Calculated properties

| Formula | Symmetry | Case | Method | Result |
|---|---|---|---|---|
| SnGeBi2Te5 | R3m, No. 160 | +1.2% biaxial strain parallel to (0001) | rev-vdW-DF2 | energy relative to the unstrained cell 1.791 meV/atom; mean in-plane stress, positive in tension 0.744 GPa |
| GeSi3 | P3m1 | +1.6% uniaxial strain along [0001] | GFN1-xTB (tight binding) | energy relative to the unstrained cell 2.547 meV/atom; uniaxial stress, positive in tension 2.241 GPa |
| MgNi2P | Pnma, No. 62 | +0.5% axial strain in the [001] direction | PET-MAD-S 1.6 (machine-learned potential) | energy relative to the unstrained cell 0.099 meV/atom; uniaxial stress, positive in tension 0.520 GPa |
| Pb3CdSSe3 | R3m, No. 160 | -2% biaxial strain parallel to (0001) | PBEsol | energy relative to the unstrained cell 5.521 meV/atom; mean in-plane stress, positive in tension -1.673 GPa |
| Pt2SSe3 | - | sheet, +1% biaxial strain in its plane | PBEsol | energy relative to the unstrained cell 2.203 meV/atom; mean in-plane stress, positive in tension 0.952 N/m |
| Sr2HfTiO6 | Amm2, No. 38 | applied [001]–[100] shear of +3.6% | PBE | energy relative to the unstrained cell 4.241 meV/atom; shear stress 2.814 GPa |
| FeCoB2 | Pmn2_1, No. 31 | -1.5% biaxial strain parallel to (010) | SevenNet-0 (machine-learned potential) | energy relative to the unstrained cell 3.899 meV/atom; mean in-plane stress, positive in tension -5.438 GPa |
| ordered Si0.5Ge0.25Sn0.25 | Pmm2, No. 25 | +1% axial strain in the [001] direction | PW91 | energy relative to the unstrained cell 0.629 meV/atom; uniaxial stress, positive in tension 0.862 GPa |